* Co2P2Ti (I4/mmm): optPBE-vdW magnetic moment per atom 0.20 Bohr magnetons per atom
* Ir2Sc4Si(0001) slab (R-3m), 14.6 Å thin film: vdW-DF-cx calculated electronic band gap 0.00 eV
* ordered AlP0.4Sb0.6(100) slab (I-4m2), 4.2 Å thin film: LDA (remark: doubtful: it includes the strain energy of another functional's geometry) γ_surf 0.65 J m⁻²
* NbW3 (Fm-3m): optB86b-vdW N(E) within ~0.2 eV of E_F 0.406 states/eV per atom, mean magnitude of the group velocity on the Fermi surface 7.958 10⁵ m/s